Simulation summary

formula, space group, system, theory, remark, result
"hydroxylated monoclinic ZrO2(-111), with 4.5 bridging OH per nm², after adsorbing 0.8 HF per nm²", -, "reaction HF(g) → HF(surface, split or whole), 1.33 nm² cell", r2SCAN+rVV10, "not checked against measurements; a rebuilt layer, which a real surface needn't reach", mean reaction energy (from zero up to this coverage) -1.80 eV
clean Cu(111) surface after uptake of 13.7 F atoms/nm², -, "reaction F(g) → F(surface), 0.66 nm² cell", rev-vdW-DF2//r2SCAN+rVV10, "r2SCAN+rVV10 missed its lab check; a rebuilt layer, which a real surface needn't reach", mean reaction energy (from zero up to this coverage) -3.77 eV
In occupying a single Si vacancy 4.2 Å below the MnP-type RhSi(011) surface with Si termination, -, axes b < a < c, rev-vdW-DF2, this method missed its lab check on pure metals, "substitution energy (In taken from gaseous InH3 minus 3/2 H2, Si returned to solid Si) -0.05 eV"
"amorphous Si3N4, surface groups: 4.3 NH2/nm² + 4.3 NH/nm²", -, "reaction [C2H3O2]* + Ru(EtCp)(dmpd) → dmpd* + [C2H3O2]Ru(EtCp) (Ru(EtCp)(dmpd) = (2,4-dimethylpentadienyl)(ethylcyclopentadienyl)ruthenium) at a full inhibitor layer of acetic acid (bound by AcOH + NH2* → C2H3O2* + NH3; 4.3 per nm²), less one molecule per cell,, 1.16 nm² cell, gas at 10 Pa", transition-state theory on optB88-vdW//r2SCAN+rVV10, "not checked against measurements; from a constrained structure, not a true saddle; its edge-sharing tetrahedra may be unusually reactive; one patch of a glass that a learned potential made; the slab has a lower form; with estimated vibrations", log10 of the rate constant of the reaction from the adsorbed state in s⁻¹ (250 °C) -32.7
Nb, "Im-3m, no. 229", "unsupported (110) film with a thickness of 3.05 nm, made, 13 atomic layers", RPBE on rescaled r2SCAN geometries, this method missed its lab check on elements' work functions, work function 4.36 eV
bilayer of MoSSe (Se-Mo-S from the bottom) on MoSSe (S-Mo-Se from the bottom) in AbA BaB stacking, -, "sites lettered from the bottom, anions in capitals", rev-vdW-DF2 with spin-orbit coupling, not checked against measurements, valence band maximum relative to the vacuum above (at Γ) -6.062 eV; share of the valence band maximum on layer 1 from the bottom 50 %; share of the valence band maximum on layer 2 from the bottom 50 %; conduction band minimum relative to the vacuum above (at 0.55 of the way from Γ to K) -4.820 eV; share of the conduction band minimum on layer 1 from the bottom 50 %; share of the conduction band minimum on layer 2 from the bottom 50 %
"AbA BaB stacking configuration of the H-MoSTe-on-MoSe2 bilayer (Te-Mo-S, Te facing MoSe2)", -, "sites lettered from the bottom, anions in capitals, strained to a common lattice", HSE06 on r2SCAN+rVV10 geometries, not checked against measurements, calculated band gap 0.9 eV
a-HfO2/a-SiO2 interface with a nearby oxygen vacancy, -, "0.3 Å into the amorphous HfO2 from interface 1, at a site bonded to 1 Hf + 1 Si, Fermi level at the VBM of amorphous HfO2, against O2 molecules", HISS, one site in one model; not checked against measurements, formation energy (charge +1) 2.89 eV; formation energy (charge 0) 5.81 eV
amorphous In-Ga-Zn oxide (In:Ga:Zn = 2:1:1), -, "In atom (bonded to 5 O; 3.26 Å from the defect) at interstitial H (charge -1; as H on metal; nearest metals Zn at 1.7 Å, Zn at 1.8 Å, In at 2.1 Å, In at 3.1 Å and In at 3.3 Å)", DFT-r2SCAN, "not checked against measurements; a learned potential made the glass; usually not the lowest form at this charge; without the cell's charged background, about 0.2 eV higher per unit of positive charge; with the core hole its sign may differ", initial-state In 1s binding-energy shift (relative to its element's mean in the defect-free film) 0.30 eV; initial-state In 1s binding-energy shift (relative to the same atom without the defect) 0.02 eV
BaSn5, P6/mmm, r2SCAN structure, r2SCAN+SOC, -, mean Fermi velocity 11.0 ×10⁵ m/s
gaseous AlMe(CH2SiMe3), -, name: methyl(trimethylsilylmethyl)aluminium, ωB97M-V//ωB97X-D3(BJ), not checked against measurements, adiabatic ionization energy (the cation is rearranged) 5.51 eV
tetragonal (P42/nmc) HfO2:Pb with Pb at a cation-site fraction of 9.38% and compensating V_O at an O-site fraction of 4.69%, -, "stress-free, one quasi-random Hf29Pb3O61 cell", r2SCAN+rVV10, "the tetragonal cell is distorted, and is tetragonal only on average", density 10.465 g/cm³; effective polar phonon frequency 244 cm-1